CsI₃Ti (P6₃/mmc), under biaxial strain of +2% in the (101̄0) plane / r²SCAN / spin polarization around the Fermi energy 99.94 % / largest atomic spin magnetic moment 1.369 Bohr magnetons